{"formula": "Li4MnN5", "sg": "P-3", "xc": "DFT-PBE", "calculated density [g/cc]": 1.90, "energy above the lowest-energy combination of other phases [meV atom⁻¹]": 145, "E_coh [eV per atom]": 3.97}